Formula  System  Method  Remark  Result
amorphous SiO2 with 4.1 OH per nm²  reaction O-H* + Ru(EtCp)2 → O-Ru(EtCp)* + EtCpH (Ru(EtCp)2 = bis(ethylcyclopentadienyl)ruthenium) at a full inhibitor layer of bis(dimethylamino)dimethylsilane (bound by SiMe2(NMe2)2 + H* → SiC4H12N* + C2H7N; 2.1 per nm²), less one molecule per cell,, 1.45 nm² cell, gas at 10 Pa  transition-state theory on HSE06-D3(BJ)//r²SCAN+rVV10  not checked against measurements; one patch of a glass that a learned potential made; the reference layer relaxed to a lower form; the slab has a lower form; with estimated vibrations  log10 of the site-normalized net reaction rate in s⁻¹ at 150 °C, with competing channels neglected -21.3; log10 of the site-normalized net reaction rate in s⁻¹ at 250 °C, with competing channels neglected -17.8; log10 of the site-normalized net reaction rate in s⁻¹ at 350 °C, with competing channels neglected -15.4
(1̄11) facet of monoclinic HfO₂ bearing 2.3 terminal and 2.3 bridging hydroxyl (OH) groups per square nanometer  reaction O-H* + Hf(NEtMe)4 → O-Hf(NEtMe)3* + HNEtMe (Hf(NEtMe)4 = tetrakis(ethylmethylamido)hafnium), lateral cell area 1.31 nm², under 10 Pa of gas  transition-state theory on optB88-vdW//r²SCAN+rVV10  r2SCAN+rVV10 missed its lab check on sticking probabilities  log10 of the site-normalized net reaction rate in s⁻¹ at 150 °C, with competing channels neglected 4.1; log10 of the site-normalized net reaction rate in s⁻¹ at 250 °C, with competing channels neglected 4.1; log10 of the site-normalized net reaction rate in s⁻¹ at 350 °C, with competing channels neglected 4.0; log10 of the site-normalized net reaction rate in s⁻¹ at 450 °C, with competing channels neglected 3.8
clean (100) surface of TiN  H2 adsorbed on a full inhibitor layer of trichloro(propyl)silane (bound by Si(nPr)Cl3 → SiC3H7Cl2* + Cl*; 1.7 per nm²), lateral cell area 1.78 nm², under 10 Pa of gas  transition-state theory on rev-vdW-DF2//r²SCAN+rVV10  r2SCAN+rVV10 missed its lab check on layers' densities and losses  log10 of the equilibrium fractional coverage by the intact molecule at 250 °C, ignoring reactions -7.8
pristine Ru(0001)  reaction C2H5S* → C2H4 + SH* at a full inhibitor layer of diethyl sulfide (bound by Et2S → C2H5S* + C2H5*; 2.5 per nm²), A = 1.57 nm² per cell  transition-state theory on r²SCAN+rVV10  this method missed its lab check on layers' densities and losses; the reference surface relaxed to a lower form; with estimated vibrations  log10 of the forward-reaction A-factor (in 1/s) at 250 °C 13.3; decadic logarithm of the rate constant for the forward step in s⁻¹ at 250 °C -1.0
pristine W(110)  tetrakis(ethylmethylamido)hafnium adsorbed on a full inhibitor layer of aniline (bound by aniline → C6H6N* + ½ H2; 2.7 per nm²), less one molecule per cell,, lateral cell area 1.48 nm², under 10 Pa of gas  transition-state theory on r²SCAN+rVV10  not checked against measurements; with estimated vibrations  log10 of the equilibrium fractional coverage by the intact molecule at 250 °C, ignoring reactions -5.6
pristine Cu(111)  reaction Ta(NtBu)(NMe2)3 → Ta(NtBu)(NMe2)2* + NMe2* (Ta(NtBu)(NMe2)3 = (tert-butylimido)tris(dimethylamido)tantalum) at a full inhibitor layer of butanethiol (bound by BuSH → C4H9S* + ½ H2; 6.1 per nm²), lateral cell area 1.48 nm², under 10 Pa of gas  transition-state theory on r²SCAN+rVV10  not checked against measurements; a higher saddle may lie on the way; a product has no bond to the surface, and might desorb; a surface atom is drawn up, over an unknown barrier; from a constrained structure, not a true saddle; includes a rearrangement of the surface; the product can fall back, so it assumes a further step that takes 1 s; with estimated vibrations  log10 of the site-normalized net reaction rate in s⁻¹ at 150 °C, with competing channels neglected -37.5; log10 of the site-normalized net reaction rate in s⁻¹ at 250 °C, with competing channels neglected -33.4; log10 of the site-normalized net reaction rate in s⁻¹ at 350 °C, with competing channels neglected -30.6
bare Mo(110)  tris(tert-butoxy)(hydroxy)silane adsorbed on a full inhibitor layer of aniline (bound by aniline → C6H6N* + ½ H2; 2.6 per nm²), less one molecule per cell,, 1.54 nm² cell  r²SCAN+rVV10  not checked against measurements  adsorption energy of the intact molecule, negative when bound -1.45 eV